Simulation summary

According to r2SCAN, RuIrW2O10 [Cm] (remark: doubtful: it includes the strain energy of another functional's geometry) has an energy of mixing from IrWO5 and RuWO5 in the Amm2 structure of -13.84 meV/atom.